DFT results

Task: estimate the HISS result for the (100) surface of Ta8V [I4/mmm] (9.7 Å film).
Answer: workfunction 3.76 eV

Q: What does HISS+SOC give for the (010) surface plane of TiRh2 [Cmmm] (11.8 Å thick layer)?
A: The workfunction is 5.02 eV.

Q: What does r2SCAN+SOC give for the (10-11) surface plane of Hf2Zr3N4 [P-3m1] (8.2 Å thick layer)?
A: The workfunction is 3.38 eV.

Task: estimate the GGA-PBEsol result for the (100) surface of CoPd3 [I4/mmm] (3.8 Å film).
Answer: workfunction 4.96 eV

Q: What does GGA-PBEsol give for Te substituting for S (site 2 of 4) in a sheet of TaMo3S4Se4 (1 in 12) (remark: doubtful)?
A: The workfunction is 5.33 eV.

Task: estimate the GGA-PBEsol result for the (001) surface plane of Ni2AuCu8 [C2/m] (16.5 Å thick layer).
Answer: workfunction 4.53 eV

Q: What does HSE give for the (010) surface plane of YC [C2/m] (7.0 Å thick layer)?
A: The workfunction is 3.15 eV.

Q: What does HISS give for the (100) surface plane of Mg2YGa4 [C2/c] (8.1 Å thick layer)?
A: The workfunction is 3.89 eV.

Q: What does HSE give for an ultrathin sheet of NbMo4SSe9 (remark: doubtful)?
A: The workfunction is 5.71 eV.

Task: estimate the r²SCAN result for the (100) surface plane of Zr2BN [Cmcm] (8.3 Å thick layer).
Answer: workfunction 3.59 eV

Q: What does r²SCAN give for the (010) surface plane of YSc5S6 [C2/m] (16.5 Å thick layer)?
A: The workfunction is 2.95 eV.

Task: estimate the HSE result for the (110) surface plane of Ti3SiO [Cmcm] (6.0 Å thick layer).
Answer: workfunction 3.50 eV

Task: estimate the r²SCAN result for the (001) surface plane of Au8Cu [I4/mmm] (7.9 Å thick layer).
Answer: workfunction 4.96 eV

Q: What does DFT-LDA give for a Sb dopant on a Te site (SbTe) (next to 1 Ga and 2 In) in a sheet of In2Ga4Te3S3 (16.7% Sb doping) (remark: doubtful)?
A: The workfunction is 5.67 eV.

Task: estimate the HSE12 result for the (001) surface of ZrPtGa2 [Pnma] (9.8 Å film).
Answer: workfunction 4.08 eV

Q: What does GGA-PBEsol give for the (10-10) surface plane of TaWCo4 [P-3m1] (8.1 Å thick layer)?
A: The workfunction is 4.47 eV.

Task: estimate the OFR2 result for the (110) surface of Ta3TiVC5 [I4mm] (8.7 Å film).
Answer: workfunction 3.64 eV

Task: estimate the GGA-PBEsol result for the (10-11) surface of Hf10Ga6C [P-31m] (8.7 Å film).
Answer: workfunction 3.63 eV

Q: What does DFT-LDA give for the (100) surface plane of MgPb2SSe2 [Imm2] (10.2 Å thick layer)?
A: The workfunction is 4.33 eV.

Q: What does GGA-PBEsol give for the (10-10) surface plane of SrPtIn [P-62m] (13.1 Å thick layer)?
A: The workfunction is 2.62 eV.

Q: What does GGA-PBEsol give for the (11-20) surface of RhTeS2 [R-3m] (10.6 Å film)?
A: The workfunction is 4.73 eV.

Q: What does GGA-PBEsol give for a thin film exposing the (001) face of SrZn (~12 Å thick, outermost Zn replaced by Cd)?
A: The workfunction is 2.92 eV.

Task: estimate the HSE result for the (100) surface plane of LaIrAl3 [I4mm] (6.4 Å thick layer).
Answer: workfunction 3.76 eV

Task: estimate the DFT-LDA result for the (111) surface plane of Sc6Al2O [Fm-3m] (20.2 Å thick layer).
Answer: workfunction 4.03 eV

Task: estimate the HSE result for the (001) surface of SrMg2Ag [Cmcm] (16.9 Å film).
Answer: workfunction 3.29 eV

Task: estimate the GGA-PBEsol result for the (101) surface plane of RuCuAl4 [P4/mmm] (13.4 Å thick layer).
Answer: workfunction 4.33 eV

Q: What does HSEsol give for the (001) surface plane of Ni3Al [Pmmn] (4.3 Å thick layer)?
A: The workfunction is 4.88 eV.

Task: estimate the r2SCAN+SOC result for the (100) surface plane of Y2Sb [P4/nmm] (8.8 Å thick layer).
Answer: workfunction 3.27 eV

Task: estimate the GGA-PBEsol result for the (010) surface plane of V2Rh3 [Immm] (5.4 Å thick layer).
Answer: workfunction 4.64 eV

Task: estimate the GGA-PBEsol result for the (110) surface plane of Pt3Au [Pmmm] (6.9 Å thick layer).
Answer: workfunction 5.78 eV

Task: estimate the r2SCAN+D3(BJ)-ATM result for the (100) surface plane of orthorhombic SrCuO2 (5.4 Å thick layer).
Answer: workfunction 2.98 eV

Q: What does rVV10 give for an ultrathin sheet of PuI3 [Cmcm] (2-layer) (remark: doubtful)?
A: The workfunction is 5.48 eV.